Calculations on NbSeS (Pm, no. 6) with vdW-DF2 (remark: doubtful: the cell and its end members may not have kept one structure) yield a mixing energy relative to NbSe₂ and NbS₂ in the R3m structure of -2.534 meV atom⁻¹.